DFT results

Calculations on monoclinic tungsten dichloride dioxide (WO₂Cl₂) (Cc) with rVV10 yield an average electron effective mass of 0.76 m0.